First-principles data

orthorhombic Ga2ZnY in Cmcm by r²SCAN → mean Bader charge (Y) 1.57 e, mean Bader charge (Zn) -0.31 e, mean Bader charge (Ga) -0.63 e
monoclinic La6Ge2SbTe3 in C2/m by r2SCAN+rVV10 → mean Bader charge (La) 1.57 e, mean Bader charge (Ge) -1.90 e, mean Bader charge (Sb) -1.64 e, mean Bader charge (Te) -1.33 e
Ti2FeRu in Fm-3m by r²SCAN → mean Bader charge (Ti) 1.38 e, mean Bader charge (Fe) -0.98 e, mean Bader charge (Ru) -1.79 e
monoclinic C7H5Cl2NS in P2_1/c by r2SCAN+rVV10 → mean Bader charge (C) 0.12 e, mean Bader charge (H) 0.17 e, mean Bader charge (N) -1.33 e, mean Bader charge (S) 0.09 e, mean Bader charge (Cl) -0.22 e